Calculated properties

- Ni3Au3Sn2 (#166), -1.5% biaxial strain in the (11-20) plane: PET-OMat-S (machine-learned potential) energy difference ΔE with respect to the unstrained lattice 2.289 meV/atom, ⟨σ∥⟩ (tension positive) -1.504 GPa
- W3MoSe8 (#25), -1.5% biaxial strain in the (010) plane: rev-vdW-DF2 longest center-to-vertex distance in the Se coordination polyhedron 2.538 angstrom, strain component in the direction normal to (010) 0.706 %
- Al2PAs (#160): DFT-r2SCAN ΔEf -0.68 eV atom⁻¹
- SiGe (#44): r²SCAN+rVV10 mean atomic volume 21.2 A^3/atom